Computed values

When Sc on Ce's site in ceria (CeO2) in Fm-3m (net spin 1 μB at charge 0 and 0 μB at charge -1) is calculated with HISS (remark: such values missed their lab check), the emission bandwidth at 0 K for electron capture by a center of charge 0 is 0.53 eV.
We ran r2SCAN on the Vac<sub>O</sub>-Vac<sub>O</sub> complex in monoclinic hafnium oxide in P2<sub>1</sub>/c (O sites with 3 Hf ligands, mean bond length 2.08 Å, and 3 Hf ligands, mean bond length 2.08 Å, net spin moment 1 μB when the charge is +3 and 0 μB when it is +2) (remark: the pair isn't bound at some charges; the host also self-traps holes; such values missed their lab check) and found that its photoluminescence linewidth at 0 K for recombination of a valence-band hole with the defect in charge state +2 is 0.42 eV.
We ran DD-r2SCAN on Ge on Si's site next to P on Si's site in beta-Si3N4 in P63/m (net spin 0 μB at charge -1 and 1 μB at charge -2, in a metastable form at charge -2) (remark: it has rearranged away from the named sites; one charge is never the lowest (negative U); such values missed their lab check) and found that its photoluminescence linewidth at 0 K for recombination of a valence-band hole with the defect in charge state -2 is 0.67 eV.
When the point defect Ag<sub>In</sub> in bixbyite indium oxide (indium site having 6 oxygen neighbours, mean distance 2.19 Å, excess of spin-up over spin-down worth 0 μB at charge 0 and 1 μB at charge -1) is calculated with r2SCAN (remark: the host also self-traps holes; such values missed their lab check), the photoluminescence linewidth at 0 K for recombination of a valence-band hole with the defect in charge state -1 is 0.42 eV.
We ran r2SCAN on the point defect Ag<sub>i</sub> in alpha-alumina in R-3c (total magnetic moment 1 μB for q = +2 and 0 μB for q = +1) (remark: the same atoms are lower as another defect; such values missed their lab check) and found that its emission bandwidth at 0 K for electron capture by a center of charge +2 is 0.76 eV.
When the Mg<sub>Si</sub>-F<sub>i</sub> complex in 4H-silicon carbide (at the k site of Si, total magnetic moment 1 μ_B for q = 0 and 0 μ_B for q = -1) is calculated with HSE06 (remark: such values missed their lab check), the emission bandwidth at 0 K for electron capture by a center of charge 0 is 0.31 eV.
We ran r2SCAN on the C<sub>O</sub>-K<sub>i</sub> complex in alpha-quartz silica (total magnetic moment 1 μB for q = 0 and 0 μB for q = -1) (remark: such values missed their lab check) and found that its emission bandwidth at 0 K for electron capture by a center of charge 0 is 0.68 eV and its photoluminescence linewidth at 0 K for recombination of a valence-band hole with the defect in charge state -1 is 0.67 eV.
When Sb on Y's site in cubic Y2O3 in Ia-3 (on the Y site with 6 O neighbours at a mean 2.28 Å, net spin 1 μB at charge +1 and 0 μB at charge 0) is calculated with r2SCAN (remark: one charge is never the lowest (negative U); the host also self-traps holes; such values missed their lab check), the photoluminescence linewidth at 0 K for recombination of a valence-band hole with the defect in charge state 0 is 0.51 eV.
When the point defect Au<sub>Zr</sub> in monoclinic zirconia in P2<sub>1</sub>/c (spin magnetic moments of 1 and 0 μB in charge states -2 and -3, respectively, metastable in charge state -3) is calculated with r2SCAN (remark: the host also self-traps holes; such values missed their lab check), the photoluminescence linewidth at 0 K for recombination of a valence-band hole with the defect in charge state -3 is 0.48 eV.
We ran HSE06 on the Al<sub>Ga</sub>-Vac<sub>N</sub> complex in hexagonal gallium nitride (total magnetic moment 1 μB for q = +2 and 0 μB for q = +1) (remark: one charge is never the lowest (negative U); the pair isn't bound at some charges; such values missed their lab check) and found that its emission bandwidth at 0 K for electron capture by a center of charge +2 is 0.43 eV.
We ran DD-r2SCAN on the point defect Cl<sub>C</sub> in cubic diamond (carbon) (total magnetic moment 1 μB for q = +2 and 2 μB for q = +1) (remark: the spin is unsure; such values missed their lab check) and found that its photoluminescence linewidth at 0 K for recombination of a valence-band hole with the defect in charge state +1 is 0.36 eV.
We ran r2SCAN on the point defect P<sub>In</sub> in cubic indium phosphide in F-43m (spin magnetic moments of 1 and 0 μB in charge states +1 and 0, respectively, metastable in charge state 0) (remark: such values missed their lab check) and found that its photoluminescence linewidth at 0 K for recombination of a valence-band hole with the defect in charge state 0 is 0.14 eV.
When the C<sub>Si</sub>-F<sub>i</sub> complex in diamond cubic silicon (spin magnetic moments of 1 and 0 μB in charge states 0 and -1, respectively, metastable in charge state -1) is calculated with DD-r2SCAN (remark: one charge is never the lowest (negative U); one charge would lose its carrier to a band; such values missed their lab check), the photoluminescence linewidth at 0 K for recombination of a valence-band hole with the defect in charge state -1 is 0.18 eV.
We ran HISS on Ca on Ga's site next to a vacancy of Ga in beta-Ga2O3 in C2/m (on the Ga site with 4 O neighbours at a mean 1.84 Å and the Ga site with 6 O neighbours at a mean 2.00 Å, net spin 0 μB at charge -2 and 1 μB at charge -3, in a metastable form at charge -2) (remark: one charge is never the lowest (negative U); may be a broken-symmetry spin state; the pair isn't bound at some charges; an unsure charge correction; such values missed their lab check) and found that its emission bandwidth at 0 K for electron capture by a center of charge -2 is 0.62 eV.
When the point defect Vac<sub>B</sub> in hexagonal boron nitride (total magnetic moment 1 μB for q = 0 and 2 μB for q = -1) is calculated with HISS (remark: may be a broken-symmetry spin state; such values missed their lab check), the emission bandwidth at 0 K for electron capture by a center of charge 0 is 0.52 eV and the photoluminescence linewidth at 0 K for recombination of a valence-band hole with the defect in charge state -1 is 0.52 eV.
When Ta on Ga's site in CuAu-I ordered InGaAs2 in P-4m2 (net spin 0 μB at charge +2 and 1 μB at charge +1) is calculated with r2SCAN (remark: such values missed their lab check), the emission bandwidth at 0 K for electron capture by a center of charge +2 is 0.11 eV.
We ran DD-r2SCAN on W on In's site next to a vacancy of Zn in InGaZnO4 in P2/m (with its cations ordered, on the In site with 6 O neighbours at a mean 2.19 Å, net spin 0 μB at charge +1 and 1 μB at charge 0) (remark: such values missed their lab check) and found that its photoluminescence linewidth at 0 K for recombination of a valence-band hole with the defect in charge state 0 is 0.46 eV.
When the point defect Co<sub>Al</sub> in 2H-aluminum nitride (total magnetic moment 3 μB for q = -1 and 2 μB for q = -2) is calculated with HSE06 (remark: such values missed their lab check), the photoluminescence linewidth at 0 K for recombination of a valence-band hole with the defect in charge state -2 is 0.54 eV.
We ran HISS on the point defect C<sub>O</sub> in zincite (zinc oxide) (total magnetic moment 3 μB for q = +1 and 2 μB for q = 0) (remark: one charge is never the lowest (negative U); such values missed their lab check) and found that its photoluminescence linewidth at 0 K for recombination of a valence-band hole with the defect in charge state 0 is 0.40 eV.
We ran HISS on the point defect Zn<sub>Sn</sub> in cassiterite (tin dioxide) (total magnetic moment 1 μB for q = -1 and 0 μB for q = -2) (remark: such values missed their lab check) and found that its emission bandwidth at 0 K for electron capture by a center of charge -1 is 0.54 eV.
We ran r2SCAN on the point defect Os<sub>Cd</sub> in zinc-blende cadmium telluride in F-43m (total magnetic moment 2 μB for q = 0 and 3 μB for q = -1) (remark: the spin is unsure; such values missed their lab check) and found that its photoluminescence linewidth at 0 K for recombination of a valence-band hole with the defect in charge state -1 is 0.10 eV.
When the point defect La<sub>Zr</sub> in ordered Hf<sub>0.5</sub>Zr<sub>0.5</sub>O<sub>2</sub> in Pc (total magnetic moment 2 μB for q = +1 and 1 μB for q = 0) is calculated with HISS (remark: the same atoms are lower as another defect; such values missed their lab check), the emission bandwidth at 0 K for electron capture by a center of charge +1 is 0.58 eV.
When Ag on Ga's site in zinc-blende GaP in F-43m (net spin 1 μB at charge -1 and 0 μB at charge -2) is calculated with DD-r2SCAN (remark: such values missed their lab check), the emission bandwidth at 0 K for electron capture by a center of charge -1 is 0.13 eV and the photoluminescence linewidth at 0 K for recombination of a valence-band hole with the defect in charge state -2 is 0.12 eV.